Calculated properties

According to HSE06, CrMgF<sub>5</sub> (space group C2/c) (on the lattice of MnCrF5) has a largest local spin magnetic moment μ<sub>spin</sub> of 2.867 μ_B.